Computed values

Calculations on magnesium germanium nitride (P3m1, no. 156) (+1.6% uniaxial deformation along [0001], cell otherwise fixed) with PBE+D3 yield an elastic strain energy of 2.567 meV/atom and a uniaxial tensile stress (negative in compression) of 4.350 GPa.
With DFT-PBEsol, we obtain for KLaSn2O6 (P4/mmm) (-3% uniaxial strain along [001]) an elastic strain energy of 10.96 meV/atom and a uniaxial tensile stress (negative in compression) of -8.836 GPa.
With PET-OMat-S (machine-learned potential), we obtain for HfCrN (Cmmm) (+3.38% shear strain between [100] and [001]) an elastic strain energy of 3.981 meV/atom and a shearing stress of 3.034 GPa.
Calculations on ordered Si₀.₅Ge₀.₅ (P3m1, no. 156) (+1.2% strain applied along the [112̄0] axis) with Tersoff (force field) yield an elastic strain energy of 1.373 meV/atom and a uniaxial tensile stress (negative in compression) of 1.727 GPa.
With DFT-PBEsol, we obtain for YNbN2S (P-6m2) (+1% uniaxial strain along [0001], other dimensions held) an elastic strain energy of 0.921 meV/atom and a uniaxial tensile stress (negative in compression) of 2.237 GPa.
With PET-OMat-S (machine-learned potential), we obtain for NbRu₂Ti (P4/mmm, no. 123) (strained +1.2% in shear between [110] and [001]) an elastic strain energy of 0.566 meV/atom and a shearing stress of 0.995 GPa.
With MEAM (force field), we obtain for FeCo3 (P4/mmm) (+1% biaxial strain in the (001) plane) an elastic strain energy of 1.494 meV/atom and a mean in-plane stress σ∥ (positive = tensile) of 2.081 GPa.
Calculations on Mo₂S₆W (Cm, no. 8) ((001) biaxial strain, ε∥ = +3%, ε⊥ = 0) with PET-MAD-S 1.6+D3(BJ) (machine-learned potential) yield an elastic strain energy of 28.72 meV/atom and a mean in-plane stress σ∥ (positive = tensile) of 7.904 GPa.
With DFT-PBE, we obtain for cubic CsCdCl3 (Pm-3m) (-3% biaxial strain in the (001) plane) an elastic strain energy of 10.83 meV/atom and a mean in-plane stress σ∥ (positive = tensile) of -2.050 GPa.
With MACE-MPA-0 (machine-learned potential), we obtain for O₃PdSr₂ (Immm, no. 71) (biaxial ε∥ = +1.5%, (100) plane) an elastic strain energy of 5.284 meV/atom and a mean in-plane stress σ∥ (positive = tensile) of 3.525 GPa.
Calculations on hexagonal GST225 (+1% strain applied along the [11̄00] axis) with rev-vdW-DF2 yield an elastic strain energy of 0.574 meV/atom and a uniaxial tensile stress (negative in compression) of 0.625 GPa.
Calculations on 2H-silver cobaltite ((0001) biaxial strain, ε∥ = +2.25%, ε⊥ = 0) with DFT-PBEsol yield an elastic strain energy of 13.32 meV/atom and a mean in-plane stress σ∥ (positive = tensile) of 8.418 GPa.
With DFT-PBE, we obtain for BiO₂Y₂ (I4/mmm, no. 139) ((001) biaxial strain, ε∥ = +1.5%, ε⊥ = 0) an elastic strain energy of 5.230 meV/atom and a mean in-plane stress σ∥ (positive = tensile) of 2.797 GPa.
Calculations on dilithium metasilicate (Cmc2₁, no. 36) ((001) biaxial strain, ε∥ = -3.6%, ε⊥ = 0) with DFT-PBEsol (remark: doubtful: two programs disagree under PBEsol) yield an elastic strain energy of 18.18 meV/atom.
Calculations on SnGeSi2O8 (P3) (+2.4% biaxial strain in the (0001) plane, other dimensions held) with rigid-ion Morse (force field) yield an elastic strain energy of 9.142 meV/atom and a mean in-plane stress σ∥ (positive = tensile) of 2.917 GPa.
With PET-OMat-S (machine-learned potential), we obtain for cubic caesium lead bromide ((111) biaxial strain, ε∥ = +2%, ε⊥ = 0) an elastic strain energy of 4.112 meV/atom and a mean in-plane stress σ∥ (positive = tensile) of 0.730 GPa.
With CHGNet 0.3.0 (machine-learned potential), we obtain for Heusler GeMnPd₂ (biaxial ε∥ = +3%, (001) plane) an elastic strain energy of -4.430 meV/atom and a mean in-plane stress σ∥ (positive = tensile) of -0.590 GPa.
With PET-OMAD-S (machine-learned potential), we obtain for a two-dimensional (2D) nanosheet of PtSe₄Sn (biaxial strain ε∥ = +2%) an elastic strain energy of 7.542 meV/atom and an average in-plane stress σ2D (+ tensile, − compressive) of 1.442 N/m.
With MACE-MPA-0+D3(BJ) (machine-learned potential), we obtain for a sheet of MoSe2 (+1% biaxial strain in its plane) an elastic strain energy of 2.537 meV/atom and an average in-plane stress σ2D (+ tensile, − compressive) of 1.259 N/m.
With PBE+D3(BJ), we obtain for WS2 (P63/mmc) (+3% biaxial strain in the (0001) plane) an elastic strain energy of 27.50 meV/atom and a mean in-plane stress σ∥ (positive = tensile) of 8.153 GPa.
With PET-OMat-S (machine-learned potential), we obtain for FeVO4 (Cmcm) (+0.75% shear strain between [001] and [010]) (remark: not the ground state) an elastic strain energy of 0.119 meV/atom and a shearing stress of 0.410 GPa.
With PBE+D3(BJ), we obtain for ordered MoSSe₀.₇₅Te₀.₂₅ (P3m1, no. 156) (biaxial ε∥ = +0.75%, (0001) plane) an elastic strain energy of 1.405 meV/atom and a mean in-plane stress σ∥ (positive = tensile) of 1.770 GPa.
Calculations on copper zinc tin sulphide (I4̄2m, no. 121) (+1.5% uniaxial deformation along [001], cell otherwise fixed) with DFT-PBE yield an elastic strain energy of 1.152 meV/atom and a uniaxial tensile stress (negative in compression) of 1.343 GPa.
Calculations on Ge₇Si₄Sn₃ (R3m, no. 160) (biaxial ε∥ = +0.5%, (0001) plane) with DFT (r2SCAN) yield an elastic strain energy of 0.578 meV/atom and a mean in-plane stress σ∥ (positive = tensile) of 0.765 GPa.
Calculations on 2H-copper aluminum dioxide (P6₃/mmc, no. 194) ((0001) biaxial strain, ε∥ = -3.6%, ε⊥ = 0) with DFT-PBE yield an elastic strain energy of 32.33 meV/atom and a mean in-plane stress σ∥ (positive = tensile) of -15.23 GPa.
With PET-OMat-S+D3(BJ) (machine-learned potential), we obtain for MoWS4 (P-6m2) (+1% biaxial strain in the (0001) plane, other dimensions held) an elastic strain energy of 2.822 meV/atom and a mean in-plane stress σ∥ (positive = tensile) of 2.587 GPa.
Calculations on MnB2 (P6/mmm) (-3.6% biaxial strain in the (11-20) plane, other dimensions held) with MACE-MPA-0 (machine-learned potential) (remark: not the ground state) yield an elastic strain energy of 37.61 meV/atom and a mean in-plane stress σ∥ (positive = tensile) of -25.63 GPa.
Calculations on Y3In3AlGaN8 (Cm) (-1.2% uniaxial strain along [001]) with PET-OMAD-S (machine-learned potential) yield an elastic strain energy of 1.051 meV/atom and a uniaxial tensile stress (negative in compression) of -2.247 GPa.
Calculations on CoFe₇ (Im3̄m, no. 229) ((001) biaxial strain, ε∥ = +2.4%, ε⊥ = 0) with EAM (force field) yield an elastic strain energy of 15.17 meV/atom and a mean in-plane stress σ∥ (positive = tensile) of 8.290 GPa.
Calculations on Mg3CdO4 (Pm-3m) (-2% biaxial strain in the (001) plane) with BLYP yield an elastic strain energy of 7.235 meV/atom and a mean in-plane stress σ∥ (positive = tensile) of -5.265 GPa.
With GFN1-xTB (tight binding), we obtain for CoNi₃Si₈ (C2/m, no. 12) (biaxial ε∥ = +0.75%, (010) plane) an elastic strain energy of 0.671 meV/atom and a mean in-plane stress σ∥ (positive = tensile) of 0.886 GPa.
With DFT-PBEsol, we obtain for ordered In₀.₅Al₁.₅O₃ (R3, no. 146) ((0001) biaxial strain, ε∥ = +2.4%, ε⊥ = 0) (remark: doubtful) an elastic strain energy of 17.53 meV/atom.